First-principles data

transition-state theory on HSE06-D3(BJ)//r2SCAN+rVV10 run on non-crystalline SiO2 with 4.1 surface OH groups per square nanometer, reaction Mo(CO)6 → Mo(CO)5* + CO at a full inhibitor layer of butyl(dimethylamino)dimethylsilane (bound by SiMe2(nBu)(NMe2) + H* → SiC6H15* + C2H7N; 2.1 per nm²), supercell area 1.45 nm², p_gas = 10 Pa (remark: not checked against measurements; one patch of a glass that a learned potential made; the slab has a lower form; with estimated vibrations) finished: Arrhenius parameter E_a for the rate constant from the adsorbed state at 250 °C = 1.68 eV, log10 of the forward rate constant from the adsorbed state (s⁻¹) at 250 °C = -4.1, base-10 logarithm of the reverse rate coefficient in s⁻¹ at 250 °C = 8.6, log10 of the reactive sticking coefficient at 250 °C = -16.6